{"compound": "2H-MoS2", "space_group": "P63/mmc", "system": "N on S's site next to Ta on Mo's site, 2H polytype, at the measured lattice, charge 0, Cs symmetry", "method": "RPBE", "interatomic distance d_N–Mo from the defect N, averaged over 2 adjacent Mo atoms [Å]": 2.006}